DFT results

Q: What does r2SCAN give for the recoil ejection of O from the surface of clean Al(111) + 7.3 O/nm² (outermost O atom with 3 O-Al bonds to the surface, recoil along the outward surface normal, 0.83 nm² cell, 0 K) (remark: this method missed its lab check on differences between elements' cohesive energies)?
A: The unrelaxed removal energy of neutral O (all atoms fixed) is 8.28 eV.

Task: estimate the PBEsol on r2SCAN geometries result for the recoil ejection of HCl from the surface of amorphous SiO₂ bearing free OH, reconstructed and then loaded with 2.8 HCl per square nanometre (HCl kicked as a whole along the outward surface normal, no covalent bonds to the surface, Cl 1.35 Å below the highest atom, 1.45 nm² cell, 0 K) (remark: not checked against measurements; a learned potential made the glass).
Answer: energy cost of removing a neutral HCl group with both fragment and surface held rigid 0.76 eV

Task: estimate the r2SCAN+rVV10 on r2SCAN geometries result for the recoil ejection of HfF2 from the surface of m-HfO₂(1̄11) bearing 2.3 nm⁻² terminal and 2.3 nm⁻² bridging OH, then with F substituted for OH at 3.1 nm⁻² (HfF₂ kicked as a unit along the outward surface normal, shared ligands included, bound by 5 Hf-O and 1 F-Hf bonds, Hf 1.85 Å below the topmost atom, 1.31 nm² supercell, T = 0 K) (remark: not checked against measurements).
Answer: energy cost of removing a neutral HfF₂ group with both fragment and surface held rigid 18.27 eV

Q: What does r2SCAN+rVV10 on r2SCAN geometries give for the recoil ejection of H from the surface of H-covered Si₀.₅Ge₀.₅(100)(2×1) (two H per dimer, one on each atom) (H bonded to 1 surface Si atom and 0.08 Å lower than the highest atom, initial velocity along the outward normal, 1.22 nm² supercell, T = 0 K) (remark: not checked against measurements)?
A: The unrelaxed removal energy of neutral H (all atoms fixed) is 3.52 eV.

Q: What does RPBE on r2SCAN geometries give for the recoil ejection of S from the surface of initially bare Cu(110), then modified (added S: 11.2 per nm²) (kick along the outward normal to the S atom, which has 4 S-Cu bonds to the surface and is outermost, 0.72 nm² cell at 0 K) (remark: the same calculation in r2SCAN missed its lab check on differences between elements' cohesive energies)?
A: The unrelaxed removal energy of neutral S (all atoms fixed) is 4.61 eV.

Task: estimate the PBEsol on r2SCAN geometries result for the recoil ejection of TiF from the surface of bare TiN(100) + 1.4 F/nm² (TiF launched as a whole along the outward normal, its Ti having 5 bonds to surface N and lying 1.83 Å below the outermost atom, 0.71 nm² surface cell, T = 0 K) (remark: not checked against measurements).
Answer: energy cost of removing a neutral TiF group with both fragment and surface held rigid 9.27 eV

Task: estimate the PBEsol on r2SCAN geometries result for the recoil ejection of MoCl from the surface of clean Mo(100) + 1.3 Cl/nm² (kick along the outward normal to the group MoCl as a whole with ligands that it shared with its neighbours, which has 9 Mo-Mo and 1 Cl-Mo bonds to the surface and whose Mo lies 2.11 Å below the highest atom, 0.79 nm² cell at 0 K) (remark: the same calculation in r2SCAN missed its lab check on differences between elements' cohesive energies).
Answer: energy cost of removing a neutral MoCl group with both fragment and surface held rigid 8.97 eV

Task: estimate the r2SCAN result for the recoil ejection of H from the surface of β-Si₃N₄(0001) with 6.0 NH₂ and 6.0 NH per nm², after adding 1.3 HF per nm² (kick along the outward normal to the H atom and not to its ligands, which has 1 H-F bond to the surface or its ligands and lies 1.54 Å below the highest atom, 1.50 nm² cell at 0 K) (remark: not checked against measurements).
Answer: unrelaxed removal energy of neutral H (all atoms fixed) 5.42 eV

Q: What does r2SCAN+rVV10 on r2SCAN geometries give for the recoil ejection of O from the surface of fluorinated MgO(111), with 13.1 bridging F per nm² (outward normal impulse on the oxygen atom, bound to the surface via 6 magnesium neighbors and recessed 2.18 Å from the highest atom, 0.91 nm² simulation cell at 0 K) (remark: not checked against measurements)?
A: The unrelaxed removal energy of neutral O (all atoms fixed) is 10.36 eV.

Q: What does r2SCAN give for the recoil ejection of N from the surface of AlN(0001), with OH on three in four of the top Al atoms and H2O on the rest (kick along the outward normal to the N atom, which has 4 N-Al bonds to the surface and lies 2.87 Å below the highest atom, 1.00 nm² cell at 0 K) (remark: not checked against measurements)?
A: The unrelaxed removal energy of neutral N (all atoms fixed) is 11.44 eV.

Task: estimate the PBEsol on r2SCAN geometries result for the recoil ejection of O from the surface of fluorinated bixbyite In2O3(111), with 10.1 F per nm² (outward normal impulse on the oxygen atom, bound to the surface via 3 indium neighbors and recessed 1.27 Å from the highest atom, 1.78 nm² simulation cell at 0 K) (remark: not checked against measurements).
Answer: unrelaxed removal energy of neutral O (all atoms fixed) 6.63 eV

Q: What does RPBE on r2SCAN geometries give for the recoil ejection of Al from the surface of a-Al₂O₃ with F (reconstructed) (kick along the outward normal to Al, 3 Al-O and 1 Al-F bonds to the surface, 2.74 Å below the highest atom, 1.11 nm² cell at 0 K) (remark: not checked against measurements; a learned potential made the glass)?
A: The unrelaxed removal energy of neutral Al (all atoms fixed) is 15.42 eV.

Task: estimate the r2SCAN+rVV10 on r2SCAN geometries result for the recoil ejection of ZrF from the surface of monoclinic ZrO₂(1̄11), starting from the bare surface, with 2 F put in place of O at 0.8 per nm² (outward-normal kick to the whole ZrF group incl. shared ligands, 5 Zr-O, 1 Zr-F and 1 F-Zr bonds to the surface, Zr 1.15 Å below the highest atom, 1.33 nm² cell, 0 K) (remark: not checked against measurements).
Answer: energy cost of removing a neutral ZrF group with both fragment and surface held rigid 21.27 eV

Task: estimate the r2SCAN+rVV10 on r2SCAN geometries result for the recoil ejection of F from the surface of Si(110) surface capped with one H per outermost atom and then modified by adding HF at an areal density of 4.8 nm⁻² (1.25 nm² slab at 0 K, outermost F launched along the outward normal, 1 bond to substrate Si) (remark: the same calculation in r2SCAN missed its lab check on differences between elements' cohesive energies).
Answer: unrelaxed removal energy of neutral F (all atoms fixed) 6.74 eV

Q: What does PBEsol on r2SCAN geometries give for the recoil ejection of Zn from the surface of hydroxylated wurtzite ZnO(0001), with 5.6 bridging OH per nm² (outward normal impulse on the zinc atom, bound to the surface via 4 oxygen neighbors and recessed 2.37 Å from the highest atom, 1.08 nm² simulation cell at 0 K) (remark: not checked against measurements)?
A: The unrelaxed removal energy of neutral Zn (all atoms fixed) is 7.36 eV.

Q: What does r2SCAN+rVV10 on r2SCAN geometries give for the recoil ejection of F from the surface of initially bare Ge(100), with buckled dimers (p(2×2)), then modified (added HF: 1.6 per nm²) (kick along the outward normal to the F atom, which has 1 F-Ge bond to the surface and is outermost, 1.28 nm² cell at 0 K) (remark: the same calculation in r2SCAN missed its lab check on differences between elements' cohesive energies)?
A: The unrelaxed removal energy of neutral F (all atoms fixed) is 4.89 eV.

Q: What does PBEsol on r2SCAN geometries give for the recoil ejection of O from the surface of rearranged form of fluorinated β-Ga2O3(010), with terminal F and bridging F (kick along the outward normal to the O atom, which has 4 O-Ga bonds to the surface and lies 3.01 Å below the highest atom, 1.37 nm² cell at 0 K) (remark: not checked against measurements)?
A: The unrelaxed removal energy of neutral O (all atoms fixed) is 8.37 eV.

Task: estimate the r2SCAN+rVV10 on r2SCAN geometries result for the recoil ejection of O from the surface of fluorinated anatase TiO2(101), with 5.2 terminal F and 5.2 bridging F per nm² (kick along the outward normal to the O atom, which has 3 O-Ti bonds to the surface and lies 1.99 Å below the highest atom, 1.16 nm² cell at 0 K) (remark: not checked against measurements).
Answer: unrelaxed removal energy of neutral O (all atoms fixed) 8.68 eV

Q: What does PBEsol on r2SCAN geometries give for the recoil ejection of In from the surface of bare In0.5Ga0.5As(110) (kick along the outward normal to the In atom, which has 3 In-As bonds to the surface and lies 0.71 Å below the highest atom, 1.46 nm² cell at 0 K) (remark: not checked against measurements)?
A: The unrelaxed removal energy of neutral In (all atoms fixed) is 5.65 eV.

Task: estimate the RPBE on r2SCAN geometries result for the recoil ejection of H2S from the surface of zinc-blende ZnS(110), with one H2S for each top Zn, a third of them split into SH and H (H₂S recoiling as a unit along the outward normal, bound to the surface by 1 S–Zn bond, its S initially 0.76 Å below the uppermost atom, 1.22 nm² supercell at 0 K) (remark: not checked against measurements).
Answer: energy cost of removing a neutral H₂S group with both fragment and surface held rigid 0.37 eV

Task: estimate the r2SCAN result for the recoil ejection of WH from the surface of clean W(110) + 4.7 H/nm² (kick along the outward normal to the entire WH group with the ligands it shares with neighbours, 10 W–W, 1 W–H and 2 H–W surface bonds, W 1.11 Å beneath the top atom, cell area 0.85 nm², 0 K) (remark: this method missed its lab check on differences between elements' cohesive energies).
Answer: energy cost of removing a neutral WH group with both fragment and surface held rigid 10.76 eV

Q: What does PBEsol on r2SCAN geometries give for the recoil ejection of MoCl5 from the surface of Cl-modified monolayer MoS₂ (8.6 Cl/nm²) (MoCl₅ recoiling as a unit along the outward normal, bound to the surface by 1 Mo–S bond, its Mo initially 1.66 Å below the uppermost atom, 1.40 nm² supercell at 0 K) (remark: not checked against measurements)?
A: The energy cost of removing a neutral MoCl₅ group with both fragment and surface held rigid is 1.87 eV.

Q: What does PBEsol on r2SCAN geometries give for the recoil ejection of GaCl from the surface of clean amorphous InGaZnO₄ after addition of HCl at 6.0 nm⁻² (kick along the outward normal to the group GaCl as a whole with ligands that it shared with its neighbours, which has 4 Ga-O and 1 Cl-Zn bonds to the surface and whose Ga lies 3.52 Å below the highest atom, 1.16 nm² cell at 0 K) (remark: not checked against measurements; a learned potential made the glass)?
A: The energy cost of removing a neutral GaCl group with both fragment and surface held rigid is 9.58 eV.